First-principles data

A free-standing 0.6 nm diameter [100] nanowire of TaP (I41md) (6 atoms per repeat, as Ta3P3, 300 K, current along the wire) was studied in r²SCAN (remark: not checked against measurements), where its ballistic conductance for a Fermi level shift of -0.2 eV equals 5.00 G₀, its ballistic conductance for a Fermi level shift of -0.1 eV equals 5.00 G₀, its ballistic conductance for a Fermi level shift of +0.1 eV equals 4.99 G₀ and its ballistic conductance for a Fermi level shift of +0.2 eV equals 4.82 G₀. polar Pca2₁ HfO2 with cation-site fractions of 3.12% La and 3.12% Ta (zero external stress, one Hf30LaTaO64 SQS supercell, one domain, index 1 for the long axis and 3 for the polar axis, pointing along P relative to fluorite) was studied in HSE06 (remark: not checked against measurements), where its piezoelectric stress coefficient e33 equals -1.40 C/m², its piezoelectric stress coefficient e31 equals -2.14 C/m², its piezoelectric stress coefficient e32 equals -1.44 C/m², its piezoelectric stress coefficient e15 equals -0.34 C/m² and its piezoelectric stress coefficient e24 equals 0.56 C/m². A surface O atom (bonded to O and 3 Hf; 2.2 Å below the adsorbate-free surface's top heavy atom) beside reacted F2 (split into 2 × F (on Hf)) on clean (-111)-oriented monoclinic HfO2 surface (0.76 nm⁻² coverage) was studied in r²SCAN on r²SCAN+rVV10 geometries (remark: other products may be lower; less sure, as electrons probably drifted into a level that the hole pulls down), where its Bader charge on O in the core-hole state, including the charge of the hole equals -0.46 e. layered hexagonal (held flat) ZnO with Mg on 50% of the cation sites, with the dopants filling adjacent basal planes in turn (stress-free, Zn24Mg24O48 cell) was studied in r²SCAN+rVV10, where its volume per cation site equals 22.10 Å³ and its c/a axial ratio equals 1.237. vapor-phase InH(NH2)2 splitting into neutral InH(NH2) and NH2 fragments was studied in r²SCAN-D4//ωB97X-D3(BJ) (remark: not checked against measurements), where its bond dissociation energy at 0 K equals 2.93 eV. thermal ALD of TiSi2 on Si-terminated C54-TiSi2(111) from Ti(N(CH3)2)2Cl2, then SiCl4, then H2 (doses: 10 Pa for 2 s then 100 Pa for 10 s then 100 Pa for 10 s, with 5 s purges) was studied in a mean-field microkinetic model on RPBE//rev-vdW-DF2 (worse than guessing on published processes) (remark: this model missed its lab check; growth from the precursor alone may be false; the model has no sink for the precursor's carbon, so any that stays limits growth; saturation is unsure, as dense layers rebuild the surface; no growth of TiSi2; that may be false, as this functional puts deposition too far uphill), where its net GPC (Si, 100 °C) equals 0.00 atoms/nm², its net GPC (Ti, 100 °C) equals 0.00 atoms/nm², its net GPC (Si, 200 °C) equals 0.00 atoms/nm², its net GPC (Ti, 200 °C) equals 0.00 atoms/nm², its net GPC (Si, 300 °C) equals 0.00 atoms/nm² and its net GPC (Ti, 300 °C) equals 0.00 atoms/nm². Al(CH3)2 on the Al-terminated (001) surface of θ-phase CuAl2 was studied in rev-vdW-DF2, where its net Bader charge of the adsorbate equals 0.10 e, its work function change upon adsorption at one adsorbate per 1.46 nm² equals -0.11 eV and its highest unscaled harmonic adsorbate frequency ω_max equals 3008 cm^-1. The reaction I* + H* → HI(g) (recombinative desorption) at the two atoms of one dimer (Si-I and Si-H) on clean Si(001)-(2×1) apart from the reaction site (periodic surface cell, 2.36 nm²) was studied in rev-vdW-DF2//r²SCAN+rVV10 (remark: r2SCAN+rVV10 missed its lab check on barriers; no saddle was found), where its forward reaction barrier, Ea,fwd equals 2.77 eV. Within harmonic transition-state theory on RPBE//rev-vdW-DF2, the dissociation of adsorbed PH into adsorbed H and P on Ir(111) (remark: the saddle is mainly another motion than the bond's breaking) is found to have a log10 of the forward rate coefficient in s⁻¹ at 200 °C of 9.0, a log10 of the forward rate coefficient in s⁻¹ at 300 °C of 9.8, a log10 of the forward rate coefficient in s⁻¹ at 400 °C of 10.3 and a log10 of the reverse rate constant in s⁻¹ at 300 °C, per site at unit coverages of 4.7. the gas-phase dissociation NHEt⁻ → NEt⁻ + H (parent molecule: ethylaminyl radical) was studied in ωB97M-V//ωB97X-D3(BJ) (remark: not checked against measurements), where its energy change on dissociation at 0 K equals 3.94 eV. the gas-phase reaction BH3 + NH3 → BH2(NH2) + H2 was studied in ωB97M(2)//PBE0-D3(BJ) (remark: not checked against measurements; the barrier from the reactants' complex may be much higher), where its HTS − ΣH(separated reactants) at 298 K, one step equals 32.9 kJ mol⁻¹. ZnO (P63mc) with Cd on 6.25% of the Zn sites (2.6×10²¹ cm⁻³) (periodic array of neutral dopants, at the undoped r2SCAN lattice, no spin-orbit coupling) was studied in LAK on r²SCAN geometries (remark: the same calculation in HSE06 missed its lab check), where its calculated doped-minus-undoped band gap difference using the host-like band edges equals -0.118 eV. a free pair of neutral technetium and tungsten atoms (state: lowest found, energy reference: free atoms) was studied in scalar-relativistic Hartree-Fock (remark: not checked against measurements), where its interatomic potential at 0.8 Å equals 632.3 eV, its interatomic potential at 0.9 Å equals 372.8 eV and its interatomic potential at 1 Å equals 222.1 eV. Within PBE0-D3(BJ)//ωB97X-D3(BJ), the reaction WOF4(AsH3)(g) + e⁻ → WOF3(AsH3)⁺(g) + F(g) + 2e⁻ (remark: not checked against measurements) is found to have a thermochemical threshold at 0 K of 12.49 eV. the Cu_Sc substitutional defect in the Σ11(113)[1-10] STGB of AuCu3-type Al3Sc (solute coverage of one atom per 1.11 nm²) was studied in RPBE (remark: not checked against measurements), where its Rice-Wang change in cleavage work per impurity atom (negative when embrittling), impurity at its minimum-energy site on either cleaved surface equals -0.17 eV. WS2 (2H polytype, P63/mmc) containing 5.7×10²⁰ N atoms per cm³ on 1.56% of its S lattice sites (non-SOC calculation, bulk layered phase, ordered array of charge-neutral dopants, undoped lattice constants from r2SCAN+rVV10) was studied in LAK on r²SCAN+rVV10 geometries (remark: the same calculation in HSE06 missed its lab check), where its calculated doped-minus-undoped band gap difference using the host-like band edges equals -0.092 eV.